Simulation summary

- Ti$_{4}$Al$_{5}$ [I4/mmm]: GGA-PBEsol electronic DOS in a window of about ±0.4 eV centered on the Fermi energy 0.779 states/eV per atom
- Sb$_{2}$AsTe$_{2}$ [C2/m]: r2SCAN-L (remark: doubtful: it includes the strain energy of another functional's geometry) ΔH$_{f}$ -0.05 eV/atom
- GaAl2AsSb2 [I-4m2], (100) surface, 8.5 Å film: PET-OMAD-S+D3(BJ) (machine-learned potential) surface energy σ 0.86 J/m^2
- TiCoPdGa [I$\bar{4}$m2], Co$_{\mathrm{Pd}}^{×}$ defect, 32-atom simulation cell: r2SCAN-L (remark: doubtful: the average over energy may be far from the value at the Fermi level itself, and can even change the other way) electronic DOS in a window of about ±0.4 eV centered on the Fermi energy 0.524 states/eV per atom
- Ti6Ga2C [P4/mmm], W substituting for Ti (12-fold site), 1 in 24: r²SCAN electronic DOS in a window of about ±0.4 eV centered on the Fermi energy 0.912 states/eV per atom
- WOF$_{3}$ [Cmcm], two-dimensional (2D) nanosheet, thickness of 2 layers: HSEsol work function 5.51 eV
- Hf2CrIr [P4/mmm]: r²SCAN transverse acoustic velocity v$_{T}$ in polycrystalline form 2.232 km/s, Debye temperature Θ$_{D}$ from the average sound velocity 289.1 K
- In$_{4}$P$_{3}$As, (11$\bar{2}$0) surface slab, t$_{film}$ ≈ 10 Å, surface ∥ parent {110}_cubic, outermost As → N: HSEsol ionization potential (IP) 5.49 eV
- Ti$_{3}$TaIn$_{2}$(10$\bar{1}$0) surface [P$\bar{3}$m1], 12.1 Å thick film: PBEsol+DMFT calculated energy band gap 0.00 eV
- MgCu$_{2}$Se$_{2}$(11$\bar{2}$0) surface [R$\bar{3}$m], 15.7 Å thick film: WC (remark: doubtful: it includes the strain energy of another functional's geometry) surface energy σ 0.51 J/m^2
- LaTiSb2 [P4/nmm]: r2SCAN+SOC calculated energy band gap 0.00 eV
- D024 TiPt$_{3}$(0001) surface [P6$_{3}$/mmc], 6.7 Å thick film: HSE calculated energy band gap 0.00 eV